monoclinic ZrO2 [P2_1/c], complex formed by F incorporated on the O sublattice and Y incorporated on the Zr sublattice, charge +1, spin 1/2, on the O site with 3 Zr at a mean 2.09 Å, about C1 symmetry, nucleus: Zr with 7 O at 2.07 to 2.19 Å, 2.16 Å from the atom with the most spin
functional: HSE06
remark: the isotropic part is numerically unsure by about 3 MHz; the isotropic part lacks core polarization
principal ⁹¹Zr hyperfine value (smallest in size): 9.63 MHz
principal ⁹¹Zr hyperfine value (middle in size): 11.4 MHz
principal ⁹¹Zr hyperfine value (largest in size): 12.2 MHz

HfZrO4 [Pc], complex formed by Al incorporated on the Hf sublattice and Ga incorporated on the Hf sublattice, polar orthorhombic phase, Hf and Zr in alternate (001) planes, charge -1, spin 1/2, about C1 symmetry, nucleus: Zr with 7 O at 2.02 to 2.31 Å, 2.22 Å from the atom with the most spin
functional: HSE06
remark: this charge is never the stable one; the isotropic part is numerically unsure by about 3 MHz; the isotropic part lacks core polarization
principal ⁹¹Zr hyperfine value (smallest in size): 5.44 MHz
principal ⁹¹Zr hyperfine value (middle in size): 6.69 MHz
principal ⁹¹Zr hyperfine value (largest in size): 7.28 MHz